{"compound": "amorphous InGaZnO4 of low density (5.53 g/cm³)", "system": "O atom (neighbours Zn at 2.00 Å (which has 4 O), Zn at 2.15 Å (3 O), In at 2.15 Å (5 O), In at 2.25 Å (5 O); 2.05 Å from the defect) at an O vacancy holding one H (charge -1; as H on metal; the missing O was bonded to 2 In and 1 Zn; nearest metals In at 2.0 Å, In at 2.1 Å, Zn at 2.7 Å, Zn at 3.5 Å and In at 3.6 Å)", "method": "r2SCAN ΔSCF", "remark": "not checked against measurements; a learned potential made the glass; it may ionize in a larger cell; metals trap two of the electrons, and in HSE06 such forms are almost never as stable as charge +1; without the cell's charged background, about 0.2 eV higher per unit of positive charge", "O 1s core-level shift (CLS) from the mean O binding energy in the pristine film [eV]": -0.95}